{"formula": "disodium peroxide", "sg": "P-62m, #189", "xc": "r2SCAN", "magnetic moment per atom [μB per atom]": 0.00}
{"formula": "Ac2PS(10-17) slab", "sg": "R-3m, #166", "xc": "r2SCAN", "work function [eV]": 2.70}
{"formula": "Ta6Nb3Tl3N4", "sg": "P63/mcm, #193", "xc": "PBEsol", "bulk elastic modulus [GPa]": 186}
{"formula": "alpha-zinc diphosphide", "xc": "r2SCAN+rVV10", "ρ [g/cm3]": 3.63, "formation energy with respect to competing phases [meV atom⁻¹]": -107, "crystal binding energy relative to isolated atoms [eV/atom]": 3.24, "observed": "density 3.51 g/cm³ (tetragonal)"}
{"formula": "Na2SrTh2N4", "sg": "R-3m", "case": "(0001) surface", "xc": "r2SCAN+rVV10", "semilocal IP [eV]": 1.57, "χ (semilocal DFT) [eV]": -0.23}
{"formula": "Pb2Ac2O7", "sg": "Fd-3m, #227", "xc": "r2SCAN+rVV10", "ρ [g/cm3]": 9.32, "formation energy with respect to competing phases [meV atom⁻¹]": -129, "crystal binding energy relative to isolated atoms [eV/atom]": 5.44}
{"formula": "PbSi2O5", "sg": "Pnma", "xc": "r2SCAN", "mean atomic volume [Å^3/atom]": 15.8}
{"formula": "Pt2GeSi", "sg": "P21/c, #14", "xc": "r2SCAN", "magnetic moment per atom [μB per atom]": 0.00}
{"formula": "PbGaSbO4", "sg": "P42/m, #84", "xc": "r2SCAN", "magnetic moment per atom [μB per atom]": 0.00}
{"formula": "Ni9SiTe2", "sg": "P4mm", "xc": "r2SCAN", "remark": "the magnetic order is undecided", "magnetic moment per atom [μB per atom]": 0.19}
{"formula": "BaIn2O4(102) slab", "sg": "P21/c, #14", "xc": "r2SCAN", "surface energy [J m-2]": 1.03}
{"formula": "Ir2Te3Se3", "sg": "Fdd2", "case": "(001) surface", "xc": "r2SCAN+rVV10", "remark": "may be polar", "surface energy [J m-2]": 0.77}
{"formula": "Ca5Cd2O7", "sg": "R-3m, #166", "xc": "HSE06", "theoretical bandgap [eV]": 4.08}
{"formula": "yttrium orthoarsenate", "sg": "Cmcm, #63", "xc": "HSE06 with spin-orbit coupling where it matters, at 300 K", "HSE06 electron DOS mass [m_0]": 0.49}
{"formula": "Ta8InTe", "sg": "P42/m", "xc": "r2SCAN+rVV10", "modulus of rigidity [GPa]": 82, "elastic modulus [GPa]": 215}
{"formula": "K2As3(111) slab", "sg": "Fddd, #70", "xc": "r2SCAN", "surface energy [J m-2]": 0.23}
{"formula": "LiCd2AlTe4(110) slab", "sg": "Pmn21, #31", "xc": "HSE06, as a correction to r2SCAN+rVV10", "HSE06 ionization potential of the most stable surface [eV]": 5.82, "EA (HSE06) [eV]": 3.18}
{"formula": "TaMoSb3S4", "sg": "P-1, #2", "xc": "r2SCAN+D4", "mean atomic volume [Å^3/atom]": 23.1}
{"formula": "Ra2Nb4O7", "sg": "I4/mmm", "xc": "r2SCAN", "mean atomic volume [Å^3/atom]": 15.0}
{"formula": "TlGaI4(010) slab", "sg": "P21/c, #14", "xc": "r2SCAN+rVV10", "surface energy [J m-2]": 0.13}
{"formula": "ZrIr", "sg": "Pnma, #62", "xc": "phonons alone in PBEsol, at 300 K", "electron mean free path at room temperature [nm]": 5.4}
{"formula": "Li3La3Ni2Ge", "sg": "P-62m, #189", "xc": "r2SCAN", "ΔE_f [eV/atom]": -0.31}
{"formula": "LiGaWTeO8", "sg": "P2, #3", "xc": "r2SCAN", "mean atomic volume [Å^3/atom]": 10.6}
{"formula": "MgHfO3", "sg": "R3c", "case": "(02-21) surface", "xc": "r2SCAN", "surface energy [J m-2]": 1.99}